Calculated properties

Q: What does DFT (r2SCAN) give for the lanthanum silicide La₃Si₄ (Cmcm, no. 63)?
A: The ħω_p (intraband, unscreened) is 2.48 eV, the minimum Drude plasma frequency over polarization directions is 1.92 eV, the first (lowest) plasmon energy is 13.66 eV, the percentage of solar radiation absorbed by an opaque slab is 45 %, the daylight transmittance of a 10 nm film is 20 % and the energy width ΔE of the hyperbolic window is 0.00 eV.